DFT results

We ran RPBE + harmonic transition-state theory on rescaled rev-vdW-DF2 geometries and vibrations on N diffusion away from the bulk at the Al-terminated NiAl(100) surface (1.5 N atoms/nm², from the lowest-energy site at a depth of 2.15–4.3 Å to the lowest-energy site within 2.15 Å below the surface) (remark: not checked against measurements; run without spin, though it may be magnetic) and found that its log10 of the rate constant in s⁻¹ (200 °C) is 9.7, its log10 of the rate constant in s⁻¹ (300 °C) is 10.3 and its log10 of the rate constant in s⁻¹ (400 °C) is 10.7.
We ran RPBE + harmonic transition-state theory on rescaled rev-vdW-DF2 geometries and vibrations on inward diffusion of H at the Rh(100) surface (the most weakly bound atom of an adsorbed layer of 10.4 H atoms/nm² (6 per cell), with the others left on the surface, from its most stable site up to 2.15 Å deep to that 2.15 to 4.3 Å deep, no tunneling) (remark: not checked against measurements; the saddle leads to a state with another adatom moved) and found that its log10 of the rate constant in s⁻¹ (200 °C) is 8.4, its log10 of the rate constant in s⁻¹ (300 °C) is 9.1 and its log10 of the rate constant in s⁻¹ (400 °C) is 9.7.
We ran transition-state theory on r²SCAN+rVV10 on the reaction W-O + H2O → W-OH + H-O of one molecule with one W-O bond in WO3 (amorphous) (breaking one 1.76 Å bond, chosen for its low saddle-point energy, between an attacked W with 5 O ligands and a leaving O linking 2 W at an angle of 126°) (remark: not checked against measurements; a learned potential made the glass; other bonds change too; its cells are open ones, with large voids; the search is unsure in glasses with a metal; no tunnelling or back reaction) and found that its log10 of the rate constant in s⁻¹ (once the molecule is beside the bond, 400 °C) is 10.8, its log10 of the rate per bond in s⁻¹ (in equilibrium with the gas at 1 bar, 400 °C) is 7.6, its log10 of the rate constant in s⁻¹ (once the molecule is beside the bond, 900 °C) is 11.7 and its log10 of the rate per bond in s⁻¹ (in equilibrium with the gas at 1 bar, 900 °C) is 6.4.
When the reaction Si-C + HBr → Si-Br + H-C of one molecule with one Si-C bond in amorphous Si40O40N18C10H14 cell representing SiOCN with 11 at.% H (a single typical 1.84 Å bond between the attacked Si (bound to 1 O, 3 C) and the leaving C (bound to 2 H, 2 Si, angles to the bond 105°, 109°, 114°)) is calculated with transition-state theory on r²SCAN+rVV10 (remark: not checked against measurements; the glass is a bond-switching model; may be several orders of magnitude too high; the highest of 2 saddles; a higher saddle may lie on the way; no tunnelling or back reaction), the log10 of the rate constant in s⁻¹ (once the molecule is beside the bond, 25 °C) is -40.5 and the log10 of the rate per bond in s⁻¹ (in equilibrium with the gas at 1 bar, 25 °C) is -40.5.
We ran rev-vdW-DF2 + harmonic transition-state theory on inward diffusion of Cl at the Al-terminated γ-TiAl(110) surface (indices of the four-atom cell, 1.5 Cl atoms/nm², from its most stable site up to 2.15 Å deep to that 2.15 to 5 Å deep) (remark: not checked against measurements; metastable, as a structure with a displaced host atom lies lower; a lower minimum on the outer side makes the barrier from there higher; the saddle leads to a state with a displaced host atom) and found that its log10 of the rate constant in s⁻¹ (200 °C) is -7.8, its log10 of the rate constant in s⁻¹ (300 °C) is -4.1 and its log10 of the rate constant in s⁻¹ (400 °C) is -1.5.
We ran RPBE + harmonic transition-state theory on rescaled rev-vdW-DF2 geometries and vibrations on B diffusion into the stepped Ir(211) surface (1.4 B atoms/nm², from the lowest-energy site within 2.15 Å below the surface to the lowest-energy site at a depth of 2.15–4.3 Å) (remark: not checked against measurements) and found that its log10 of the rate constant in s⁻¹ (200 °C) is -11.2, its log10 of the rate constant in s⁻¹ (300 °C) is -7.0 and its log10 of the rate constant in s⁻¹ (400 °C) is -4.0.
When nitrogen diffusion toward the stepped Ru(10-15) surface from below (surface coverage of 9.9 N atoms per nm², 10 per supercell, most weakly adsorbed atom going from its most favorable site no deeper than 2.15 Å to its most favorable surface site, the rest left on the surface) is calculated with r²SCAN+rVV10 + harmonic transition-state theory on rescaled rev-vdW-DF2 geometries and vibrations (remark: not checked against measurements; rough, as the saddle is mainly a motion of other atoms; the saddle leads to a state with another adatom moved), the log10 of the rate constant in s⁻¹ (200 °C) is -3.7, the log10 of the rate constant in s⁻¹ (300 °C) is -0.7 and the log10 of the rate constant in s⁻¹ (400 °C) is 1.3.
We ran BEEF-vdW + harmonic transition-state theory on rescaled rev-vdW-DF2 geometries and vibrations on outward diffusive transport of H at the mixed Al–Ru termination of RuAl(110) (H coverage 1.3 atoms/nm², from the most stable site at 2.15–4.3 Å depth to the most stable subsurface site up to 2.15 Å deep, tunneling neglected) (remark: not checked against measurements) and found that its log10 of the rate constant in s⁻¹ (200 °C) is 11.4, its log10 of the rate constant in s⁻¹ (300 °C) is 11.7 and its log10 of the rate constant in s⁻¹ (400 °C) is 12.0.
When the reaction Si-Si + HCl → Si-Cl + H-Si of one molecule with one Si-Si bond in Si-rich hydrogenated amorphous silicon nitride (a-SiN:H, 13 at.% H, Si52N56H16 supercell) (cleaving one typical 2.44 Å bond, attacked Si center with 3 N and 1 Si ligands, leaving Si with 3 N and 1 Si, angles to the bond at the leaving atom 90°, 114° and 119°) is calculated with transition-state theory on r²SCAN+rVV10 (remark: not checked against measurements; the glass is a bond-switching model; may be several orders of magnitude too high; no tunnelling or back reaction), the log10 of the rate constant in s⁻¹ (once the molecule is beside the bond, 25 °C) is 12.4 and the log10 of the rate per bond in s⁻¹ (in equilibrium with the gas at 1 bar, 25 °C) is -61.9.
We ran BEEF-vdW + harmonic transition-state theory on rescaled rev-vdW-DF2 geometries and vibrations on diffusion of subsurface P toward the Si-terminated C54-TiSi2(111) surface (lattice labelled with a < b < c, θ = 1.5 P atoms nm⁻², segregation from the preferred site no more than 2.15 Å deep to the preferred surface site) (remark: not checked against measurements; the clean surface is partly reconstructed; a host atom moved far off its site; metastable, as a structure with a displaced host atom lies over 1 eV lower; the saddle leads to a state with a displaced host atom) and found that its log10 of the rate constant in s⁻¹ (200 °C) is 5.6, its log10 of the rate constant in s⁻¹ (300 °C) is 6.8 and its log10 of the rate constant in s⁻¹ (400 °C) is 7.7.
When the reaction Si-O + H2 → Si-H + H-O of one molecule with one Si-O bond in borosilicate glass (BSG) with 4 B atoms per 15 Si atoms (Si30B8O72 cell) (at one 1.63 Å bond picked for a low transition state and for a low product, with the attacked Si bonded to 4 O, and the leaving O to 1 B and 1 Si at an angle of 137° to the bond) is calculated with transition-state theory on r²SCAN+rVV10 (remark: not checked against measurements; the glass is a bond-switching model; may be several orders of magnitude too high; no tunnelling or back reaction), the log10 of the rate constant in s⁻¹ (once the molecule is beside the bond, 25 °C) is -22.2 and the log10 of the rate per bond in s⁻¹ (in equilibrium with the gas at 1 bar, 25 °C) is -29.9.
We ran transition-state theory on r²SCAN+rVV10 on the reaction Si-O + HCl → Si-Cl + H-O of one molecule with one Si-O bond in low-density amorphous SiO2 (breaking one 1.62 Å bond, chosen for its low saddle-point energy, between an attacked Si with 4 O ligands and a leaving O linking 2 Si at an angle of 123°) (remark: not checked against measurements; the glass is a bond-switching model; may be several orders of magnitude too high; the attacked bond doesn't fully break; no tunnelling or back reaction) and found that its log10 of the rate constant in s⁻¹ (once the molecule is beside the bond, 25 °C) is -3.8 and its log10 of the rate per bond in s⁻¹ (in equilibrium with the gas at 1 bar, 25 °C) is -5.0.
When B diffusion away from the bulk at the Si-terminated NiSi2(111) surface (2.0 at./nm² of B, subsurface-to-surface migration between the most stable sites, starting depth up to 2.58 Å) is calculated with BEEF-vdW + harmonic transition-state theory on rescaled rev-vdW-DF2 geometries and vibrations (remark: not checked against measurements; a host atom moved far off its site; metastable, as a structure with a displaced host atom lies lower; a lower route may have been missed; a lower minimum on the inner side makes the barrier from there higher; rough, as the saddle is mainly a motion of other atoms; the saddle leads to a state with a displaced host atom), the log10 of the rate constant in s⁻¹ (200 °C) is 9.8, the log10 of the rate constant in s⁻¹ (300 °C) is 10.4 and the log10 of the rate constant in s⁻¹ (400 °C) is 10.8.
When the reaction Ga-O + NH3 → Ga-NH2 + H-O of one molecule with one Ga-O bond in Ga2O3 (amorphous) (breaking one 1.78 Å bond, chosen for its low saddle-point energy, between an attacked Ga with 4 O ligands and a leaving O linking 2 Ga at an angle of 140°) is calculated with transition-state theory on r²SCAN+rVV10 (remark: not checked against measurements; a learned potential made the glass; other bonds change too; the search is unsure in glasses with a metal; the attacked bond doesn't fully break; no tunnelling or back reaction), the log10 of the rate constant in s⁻¹ (once the molecule is beside the bond, 400 °C) is 10.9, the log10 of the rate per bond in s⁻¹ (in equilibrium with the gas at 1 bar, 400 °C) is 2.8, the log10 of the rate constant in s⁻¹ (once the molecule is beside the bond, 900 °C) is 11.9 and the log10 of the rate per bond in s⁻¹ (in equilibrium with the gas at 1 bar, 900 °C) is 3.6.
When outward hopping of atomic P at the Pd(111) facet (1.7 at./nm² of P, subsurface-to-surface migration between the most stable sites, starting depth up to 2.15 Å) is calculated with r²SCAN+rVV10 + harmonic transition-state theory on rescaled rev-vdW-DF2 geometries and vibrations (remark: not checked against measurements), the log10 of the rate constant in s⁻¹ (200 °C) is -0.8, the log10 of the rate constant in s⁻¹ (300 °C) is 1.7 and the log10 of the rate constant in s⁻¹ (400 °C) is 3.4.
We ran r²SCAN+rVV10 + harmonic transition-state theory on rescaled rev-vdW-DF2 geometries and vibrations on carbon ingress at the (100) face of molybdenum (1.3 C atoms per nm², from the lowest-energy adsorption site to the lowest-energy subsurface site at depth ≤ 2.15 Å) (remark: the same calculation in rev-vdW-DF2 missed its lab check) and found that its log10 of the rate constant in s⁻¹ (200 °C) is -30.7, its log10 of the rate constant in s⁻¹ (300 °C) is -23.1 and its log10 of the rate constant in s⁻¹ (400 °C) is -17.7.